{"compound": "ordered In1.5Ga0.5O3", "space_group": "R3", "system": "substitutional chlorine on the oxygen site (site 2 of 2), 1 in 24", "method": "PBE", "a-axis length [angstrom]": 5.503, "unit-cell edge length c [angstrom]": 14.68, "mean distance between the dopant and its 4 nearest neighbours [angstrom]": 2.496, "relative change in volume per atom [%]": 3.982}